DFT results

* a-SiO2 (4.1 OH/nm²), Mo(CO)6 adsorbed on a full inhibitor layer of butyl(dimethylamino)dimethylsilane (bound by SiMe2(nBu)(NMe2) + H* → SiC6H15* + C2H7N; 2.1 per nm²), less one molecule per cell,, 1.45 nm² cell: optB88-vdW//r2SCAN+rVV10 (remark: not checked against measurements; one patch of a glass that a learned potential made; the slab has a lower form) adsorption energy of the intact molecule, negative when bound -0.76 eV